Computed values

With DD-PBE0 on HSE06 geometries, we obtain for Cl on O's site next to a vacancy of O in monoclinic ZrO2 (space group P21/c) (charge +2, spin 1/2, on the O site with 3 Zr at a mean 2.09 Å and the O site with 3 Zr at a mean 2.09 Å, about C1 symmetry, nucleus: Zr with 5 O at 2.02 to 2.14 Å and 1 Cl at 2.43 Å, 3.61 Å from the atom with the most spin) (remark: hardly checked against measurements for such a metal; much of the isotropic part may be the PAW potential's error; the isotropic part is numerically unsure by about 3 MHz; the orbital term is left out, and may be large; the isotropic part lacks core polarization) an isotropic ⁹¹Zr hyperfine coupling a of -3.35 MHz.